Computed values

formula  space group  method  result
NaCl-type LuS  -  PET-OMAD-S (machine-learned potential)  G_Hill 31.36 GPa; Young's modulus (Voigt–Reuss–Hill average) 86.35 GPa; c11 244.4 GPa; c12 52.88 GPa; c44 11.39 GPa; Poisson's ratio from the Hill-averaged bulk and shear moduli 0.377
PbSi₅C₅Sn  Cm, #8  DFT-r2SCAN  electronic DOS in a window of about ±0.4 eV centered on the Fermi energy 0.154 states/eV per atom
ordered Sc₀.₅Ga₀.₅N  C2/m, #12  vdW-DF  calculated band gap 1.0 eV
Ge₃SSeTe  Cm, #8  PET-MAD-S 1.6 (machine-learned potential)  formation energy per atom -0.1 eV per atom